When V_B-mediated Si_B diffusion in zinc-blende boron nitride (q=-2) is calculated with RPA+ on r²SCAN's orbitals (remark: this method missed its lab check), the migration barrier (in all three dimensions) is 3.90 eV.